Simulation summary

Cu2O [Pn-3m], +0.75% uniaxial strain along [111] | HSE12s | calculated band gap 2.29 eV [lab value: unstrained Cu2O (cubic, Pn-3m): band gap = 2.17 eV (298 K)]
KSbZn [P4/nmm] | PBEsol | density 4.459 g/cm³ | mean distance to the nearest neighbour 2.993 Å | lattice constant a 4.589 Å | lattice constant c 8.002 Å | mean distance from the Zn site to its 4 nearest neighbours 2.769 Å
AlBNP [Pmc21], +1% biaxial strain in the (001) plane | r2SCAN | longest distance from P to its first shell of neighbours 2.040 Å | strain normal to the (001) plane -0.604 %
B3 magnesium telluride | PBEsol | longitudinal speed of sound in a polycrystal 3.714 km/s | transverse speed of sound in a polycrystal 1.759 km/s | elastic Debye temperature 182.9 K
Ba$_2$CsF$_5$ [I4/mmm] | HISS | calculated smallest direct gap 8.902 eV
ordered MgS$_{0.2}$Se$_{0.8}$ [I4/mmm], biaxially strained by -1.5% in the (001) plane | GW (G₀W₀@r²SCAN) | calculated band gap 3.28 eV
diarsenic pentaselenide [Fdd2] | optB88-vdW (remark: doubtful: it includes the strain energy of another functional's geometry) | formation energy 0.05 eV per atom
Pt2Cu3Ag3 [Fmmm] | r2SCAN | formation energy 0.00 eV per atom
Zr2AgAs4 [P-4m2] | PBEsol | volume 19.2 Å³ per atom
BaCa3Se4 [Pm-3m] | r2SCAN | longitudinal speed of sound in a polycrystal 4.654 km/s | transverse speed of sound in a polycrystal 2.740 km/s | elastic Debye temperature 293.1 K
BiBr$_6$Fr [R-3], biaxially strained by +2.25% in the (11-20) plane | HSE06 | volume 41.6 Å³ per atom
HfLuO$_6$Ta [P4$_2$nm] | TM | mean electron effective mass 1.56 electron masses